DFT results

Compound  Symmetry  System  Method  Remark  Specific surface energy [J/m^2]
zinc-blende BP  F-43m  (110) surface  r²SCAN  -  2.10
Ti2VO5  C2/c  (10-1) surface plane  r²SCAN  -  1.31
MgCo2O4  Fd-3m  (211) surface plane, no spin  r²SCAN  may be polar  2.39
LiAl(PO4)(OH)  P-1  (01-2) surface  r²SCAN  -  0.88